## Ti2TaBa3O9 (space group #123)
DFT-r2SCAN results
energy of formation: -3.4 eV per atom

## WSSe (space group #156)
PBE+D3(BJ) results
energy of formation: -0.7 eV per atom

## Sn2Fe3Mn3 (space group #187)
LAK results
remark: doubtful: it includes the strain energy of another functional's geometry
energy of formation: 0.4 eV per atom

## SnAl2BaO6 (space group #123)
DFT (LDA) results
remark: doubtful: it includes the strain energy of another functional's geometry
energy of formation: -2.7 eV per atom

## NbScP2 (space group #26)
DFT-PBEsol results
energy of formation: -1.0 eV per atom

## Ag8YCs (space group #12)
DFT-PBEsol results
remark: doubtful: it includes the strain energy of another functional's geometry
energy of formation: 0.1 eV per atom

## InAuP2 (space group R3m)
PW91 results
remark: doubtful: it includes the strain energy of another functional's geometry
energy of formation: 0.1 eV per atom

## monoclinic hafnium dioxide (space group #14)
SCAN results
remark: doubtful: it includes the strain energy of another functional's geometry
energy of formation: -3.9 eV per atom
experimental value: formation enthalpy = -1144.7 kJ/mol (monoclinic, 298 K)

## Ga3InB4O12 (space group #155)
MACE-MPA-0 (machine-learned potential) results
energy of formation: -2.2 eV per atom

## SnNa2CSbO7 (space group #11)
DFT-PBEsol results
energy of formation: -1.6 eV per atom

## MnFe5O8 (space group #216)
WC results
remark: doubtful: it includes the strain energy of another functional's geometry
energy of formation: -1.4 eV per atom

## PbGaLa (space group #194)
LAK results
remark: doubtful: it includes the strain energy of another functional's geometry
energy of formation: -0.5 eV per atom